Computed values

compound; symmetry; functional; surface energy σ [J/m2]
ThWB4(131); Cmmm; DFT (r2SCAN); 2.27